At the PET-OMat-S (machine-learned potential) level, the (1 1 1) facet of Co₃Fe (Pm3̄m) (6.0 Å film) shows a surface energy per unit area of 2.2 J m⁻². At the GGA-PBEsol level, the (0 0 1) facet of Mo (9.5 Å film) (remark: doubtful: it includes the strain energy of another functional's geometry) shows a surface energy per unit area of 3.5 J m⁻². In experiments on Mo (Im-3m), the mean surface energy is 1.96 J/m² (solid-vapor, at the melting point). According to PET-OMat-S+D3(BJ) (machine-learned potential), the (010) surface of SrSiN2 (P21/c) (3.6 Å film) has a surface energy per unit area of 1.6 J m⁻². At the GGA-PBEsol level, the (0 1 0) facet of monoclinic HfO₂ (P2₁/c) (5.2 Å film) shows a surface energy per unit area of 2.7 J m⁻².